crystal & space group & case & theory & remark & result & measured \\
\hline
Pd$_{3}$S & Cmcm & cadmium dopant on a palladium site (10-fold site), 1 out of 24 & HSE06 & - & substitution energy E$_{sub}$ 0.32 eV & - \\
SnPdAg$_{2}$ & P-6m2 & - & HISS & - & DOS within ~0.4 eV of E$_{F}$ 0.328 states/eV per atom & - \\
lithium hexahydridoplatinate(IV) (Li$_{2}$PtH$_{6}$) & Fm-3m & - & HSE06 & - & computed maximum gap around the Fermi energy 3.885 eV; computed HOMO-LUMO gap 3.885 eV & - \\
MgHfNi2Bi2 & I-42d & (110) surface, 4.4 Å film & HSE06 & doubtful: it includes the strain energy of another functional's geometry & surface energy σ 1.09 J/m2 & - \\
Zn$_{3}$NiLa$_{2}$ & Pmm2 & cadmium dopant on a zinc site (next to 1 Ni and 2 Zn), 1 out of 12 & AM05 & - & DOS within ~0.4 eV of E$_{F}$ 0.853 states/eV per atom & - \\
MoW$_{2}$S$_{4}$Te$_{2}$ & - & neutral molybdenum antisite on the tellurium site (next to 1 Mo and 2 W) in a sheet, 27-atom host supercell & r²SCAN & - & computed maximum gap around the Fermi energy 0.700 eV; computed HOMO-LUMO gap 0.700 eV & - \\
TaRu3B & Pm-3m & Nb substituting for Ta, 1 in 8 & r²SCAN & - & lattice constant a 4.043 Å; average of the 12 shortest interatomic distances from the doping site 2.863 Å; change in average atomic volume 0.058 % & - \\
A15 triniobium tin & - & - & LDA & - & DOS within ~0.4 eV of E$_{F}$ 1.195 states/eV per atom & - \\
Ga$_{6}$N$_{3}$P$_{2}$As & C222 & silicon dopant on a phosphorus site, 1 out of 4 & HSE06 & doubtful: it includes the strain energy of another functional's geometry & substitution energy E$_{sub}$ 2.49 eV & - \\
titanium dioxide-II(110) surface & Pbcn & film 10.5 angstroms in thickness & r²SCAN & - & surface energy σ 1.12 J/m2 & TiO2 (rutile, P42/mnm): mean surface energy = 2.2 J/m² (calorimetry) \\
Zn4Sn3SiP8 & C2 & - & r²SCAN & - & E$_{form}$ -0.29 eV/atom & - \\
Ni$_{4}$PtFe$_{3}$ & Cmmm & - & LDA & - & magnetic moment per atom 1.37 Bohr magnetons per atom & - \\
MoWTa$_{2}$Se$_{8}$ & P-6m2 & phosphorus dopant on a selenium site (site 2 of 4), 1 out of 32 & r2SCAN+D3(BJ) & - & lattice constant a 3.378 Å; lattice parameter c 25.82 Å; average of the 3 shortest interatomic distances from the doping site 2.404 Å; change in average atomic volume -0.241 % & - \\
AlCsTe$_{2}$ & C2 & arsenic dopant on a tellurium site (4-fold site), 1 out of 16 & HSE06 & doubtful: it includes the strain energy of another functional's geometry & substitution energy E$_{sub}$ 1.62 eV & - \\
Zr$_{2}$SOH$_{2}$Br$_{2}$ & Pm & - & r2SCAN+D3(BJ) & - & m$_{h}$* (harmonic average over directions) 1.027 m₀; E$_{mix}$ (ref. ZrSHBr and ZrOHBr, both R3m) 9.001 meV atom⁻¹ & - \\
AuAgPt$_{8}$ & P2/m & - & r²SCAN & - & volume per atom 15.6 A^3/atom & - \\